Formula, Case, Method, Remark, Result
clean Ir(111) surface, "band of the symmetric Mo-F stretch of F bonded to Ir and Mo (mixed with the Ir-Mo stretch of Mo bonded to five F and Ir; skeletal bend at Mo bonded to five F and Ir; the lower in wavenumber of 2 such; one mode per cell) at the reacting site after the step MoF6 → MoF5* + F*, 1.0 nm² per periodic cell", rev-vdW-DF2, such values missed their lab check in r2SCAN+rVV10; the product may have lower forms, harmonic wavenumber 297 1/cm
GaN, "complex formed by an iron-on-gallium substitution and an indium-on-gallium substitution, net charge 0, electron spin 5/2, roughly Cs local symmetry", HSE06, -, combined contribution of all iron atoms to the net spin magnetisation 4.13 electrons; combined contribution of all gallium atoms to the net spin magnetisation 0.10 electrons; combined contribution of all indium atoms to the net spin magnetisation 0.01 electrons; combined contribution of all nitrogen atoms to the net spin magnetisation 0.76 electrons